{"compound": "TiFe6Ga", "space_group": "Cmmm, No. 65", "method": "r²SCAN + SOC", "Ti orbital moment for magnetization along the c axis [Bohr magnetons]": -0.019, "Ti orbital moment for magnetization along the b axis [Bohr magnetons]": -0.019}
{"compound": "Ti2CoPt", "space_group": "P4/mmm, No. 123", "method": "r2SCAN", "V_zz at the Co nucleus [×10²¹ V/m²]": 0.17, "cobalt electric field gradient (EFG) asymmetry parameter": 0.00}